Computed values

optB88-vdW//r2SCAN+rVV10 gives bis(ethylcyclopentadienyl)ruthenium adsorbed on a full inhibitor layer of benzotriazole (bound by benzotriazole + NH2* → C6H4N3* + NH3; 3.4 per nm²) on amorphous Si3N4 with 4.3 NH2 and 4.3 NH per nm² (1.16 nm² cell) (remark: not checked against measurements; one patch of a glass that a learned potential made; the slab has a lower form) a ΔE_ads for the molecularly adsorbed state (negative = stable) of -0.93 eV. rev-vdW-DF2//r2SCAN+rVV10 gives HfI4 adsorbed on a full inhibitor layer of ethanol (bound by EtOH → C2H5O* + ½ H2; 4.7 per nm²), less one molecule per cell, on Cu(111) (clean surface) (1.48 nm² cell) (remark: not checked against measurements; the inhibitors move aside, over an unknown barrier) a ΔE_ads for the molecularly adsorbed state (negative = stable) of -3.12 eV. r2SCAN+rVV10 predicts that MoF6 adsorbed on a full inhibitor layer of butanal (bound by butanal → C4H7O* + ½ H2; 5.6 per nm²) on bare TiN(100) (1.78 nm² cell) (remark: not checked against measurements; it binds more strongly between the inhibitors; the adsorbed precursor is ionized, so this holds only at about one per cell) has a ΔE_ads for the molecularly adsorbed state (negative = stable) of -1.33 eV. rev-vdW-DF2//r2SCAN+rVV10 predicts that trimethylindium adsorbed on a full inhibitor layer of (dimethylamino)trimethylsilane (bound by SiMe3(NMe2) + H* → SiC3H9* + C2H7N; 2.8 per nm²), less one molecule per cell, on a-SiO₂ (4.1 OH/nm²) (1.45 nm² cell) (remark: not checked against measurements; one patch of a glass that a learned potential made; the slab has a lower form) has a ΔE_ads for the molecularly adsorbed state (negative = stable) of -0.54 eV.